crystal; symmetry; functional; calculated E_g [eV]; measured
Na2MnCrSe4; No. 10; DFT-HSE06; 0.00; -
Ca3H5Br; No. 63; DFT-HSE06; 3.11; -
Na2AcCrH8; P-3m1; DFT-r2SCAN; 2.38; -
NaScS2; No. 166; DFT-HSE06; 2.74; -
CsRbHBr3; No. 63; r2SCAN+rVV10; 4.45; -
C7H12O10SZn; No. 9; DFT-HSE06; 4.29; -
BaAg2SnSb2; P-3m1; DFT-HSE06; 0.00; -
Se; No. 12; DFT-HSE06; 0.84; Se (P3121): band gap = 1.86 eV
LaIrZn; Pnma; DFT-r2SCAN; 0.00; -
Ti5Si3C; P63/mcm; DFT-r2SCAN; 0.00; -
TaICl3; No. 71; DFT-HSE06; 2.15; -
cubic Na3SbSe4; -; DFT-HSE06; 1.93; -